copper germanium sulfide [Fdd2] by r2SCAN => hole mass (along c) 0.60 m_e, hole mass (along a) 0.79 m_e, hole mass (along b) 1.1 m_e
La3YSe6 [R-3] by r2SCAN+rVV10 => energy above hull 79 meV/atom, cohesive energy 5.57 eV/atom, density 5.03 g/cm³
La3InSn4 [Fmm2] by r2SCAN => volume 29.7 Å³ per atom
AgPd2O3 [P-3m1] by HSE06 => calculated band gap 1.06 eV